crystal & system & method & remark & TS4 Gibbs energy ΔG referenced to the separate reactants at 25 °C (Si–N bond rupture) [kJ mol⁻¹] & Gibbs free energy of the product complex relative to the separated reactants at 25 °C [kJ mol⁻¹] \\
\hline
aqueous-phase Si–N bond scission in the SiCN cluster model Si(CH3)(NH2)2-NHSiH3 by HF in the presence of H3PO4 & 3 extra explicit H2O, [preassociated etchant] = 1 M, associative mechanism & ωB97M-V/SMD//B3LYP-D4 & this method missed its lab check & -71.0 & -118.2 \\